Simulation summary

r²SCAN predicts that NiCrSrAs$_{2}$ in I-4m2 has a magnetisation of 0.24 T and a spin polarisation at Fermi level of 98 %.
r²SCAN+U predicts that PuCs$_{2}$B$_{2}$O$_{7}$ in C2/c has a magnetisation of 0.11 T.